{"formula": "a 5-atom Co cluster on bare α-MoO3(010)", "case": "lowest flat-lying form", "xc": "r²SCAN+rVV10", "remark": "an atom lies within the surface; the flat form isn't level", "minimum Co-Co interatomic distance in the cluster [Å]": 2.43, "d_min(O_surf) [Å]": 1.80, "q_B(cluster) [e]": 4.23, "net spin magnetization of the cluster by Hirshfeld partitioning [μB]": 8.3, "adhesion energy relative to the free cluster frozen in its supported geometry (positive = bound) [eV]": 12.01}